HfSeH$_{2}$ (space group Pmn2$_{1}$), under uniaxial strain of +2% in the [100] direction
functional: PBEsol
remark: without LO-TO splitting
top zone-centre optical mode: 1350 cm⁻¹

Ca$_{2}$AsH (space group P$\bar{3}$m1)
functional: HSE06
lowest zone-center optical phonon frequency (negative if imaginary): -502.8 cm⁻¹

hexagonal AgCuV2O4 (space group P-6m2)
functional: SCAN+rVV10
computed band gap: 0.0 eV

Hf$_{3}$ScTi$_{4}$As$_{4}$ (space group I4mm)
functional: LDA
mean density of states in a window of roughly ±0.4 eV centred on E$_{F}$: 0.567 states/eV per atom

Ba2Cr2OSe2F2 (space group I4/mmm)
functional: HSE06
remark: not the ground state; doubtful
computed band gap: 1.1 eV

BaCo2Ge2 (space group I4/mmm), on the lattice of CaCo2Ge2
functional: LDA+U
mean density of states in a window of roughly ±0.2 eV centred on E$_{F}$: 0.569 states/eV per atom

YSc5Se3S3 (space group Cm)
functional: r²SCAN+rVV10
formation enthalpy: -2.1 eV/atom

YAg$_{2}$Zn$_{2}$ (space group I4/mmm), +2.4% biaxial strain in (110), no Poisson relaxation
functional: PET-OMat-S (machine-learned potential)
strain-induced change in total energy: 11.37 meV per atom
direction-averaged in-plane stress σ$_{ip}$ (positive for tension): 3.615 GPa

CoPdZn$_{10}$ (space group C2/m)
functional: HISS
mean density of states in a window of roughly ±0.4 eV centred on E$_{F}$: 0.223 states/eV per atom

MgHfAsP (space group P2/m)
functional: PBEsol
aggregate compressional wave velocity V$_{P}$: 4.820 km/s
aggregate shear-wave velocity V$_{S}$: 2.709 km/s
θ$_{D}$ from elastic constants: 335.4 K

NbCo$_{5}$ (space group Cmmm), constrained to the NbIr$_{5}$ lattice
functional: MACE-MPA-0 (machine-learned potential)
lowest zone-center optical phonon frequency (negative if imaginary): 55.73 cm⁻¹

Al$_{3}$N$_{2}$As (space group P3m1)
functional: OFR2
atomic volume: 14 Å³/atom

SrRh$_{2}$B$_{2}$N (space group I4/mmm), 5 GPa
functional: HSEsol
computed band gap: 0.0 eV

ordered In$_{0.25}$Ga$_{0.25}$Al$_{0.5}$P$_{0.5}$Sb$_{0.5}$ (space group Pm)
functional: LDA
G$_{Hill}$: 35.00 GPa
E$_{VRH}$: 89.21 GPa
ω$_{max}$(Γ) of the simulation cell: 438.5 cm⁻¹
E$_{mix}$ (ref. GaAlPSb and InAlPSb, both Pmc21): 9.900 meV per atom
Hill-averaged Poisson ratio: 0.275
Vickers hardness predicted by an empirical model: 5.285 GPa

wurtzite BeS (space group P63mc), +0.75% biaxial strain in the (11-20) plane
functional: LDA
atomic volume: 14 Å³/atom

B2 PtAl (space group Pm$\bar{3}$m)
functional: HSE06
remark: without LO-TO splitting
top zone-centre optical mode: 217 cm⁻¹

TiGe$_{2}$ (space group I4/mmm)
functional: PBEsol
remark: without LO-TO splitting
top zone-centre optical mode: 201 cm⁻¹

CsLiHgSe$_{2}$ (space group I$\bar{4}$m2)
functional: PBEsol+D3(BJ)
computed E$_{g}$ (direct): 0.986 eV

ordered In$_{0.2}$Al$_{0.8}$Sb (space group I$\bar{4}$m2), -0.8% equibiaxial strain in (001)
functional: r2SCAN
atomic volume: 30 Å³/atom

TiMoS$_{2}$Se$_{2}$ (space group P$\bar{6}$m2)
functional: PBEsol
mean density of states in a window of roughly ±0.2 eV centred on E$_{F}$: 0.456 states/eV per atom

Sc$_{2}$AuCu (space group Fm$\bar{3}$m)
functional: SevenNet-l3i5 (machine-learned potential)
formation enthalpy: -0.6 eV/atom

Ba$_{2}$CN$_{2}$BrI (space group Cm)
functional: HSE06
computed band gap: 4.9 eV

Si$_{5}$C$_{3}$Sn$_{2}$ (space group Imm2)
functional: SevenNet-l3i5 (machine-learned potential)
formation enthalpy: 0.2 eV/atom

LaNi$_{2}$Ag$_{3}$ (space group P6/mmm)
functional: SevenNet-l3i5 (machine-learned potential)
atomic volume: 19 Å³/atom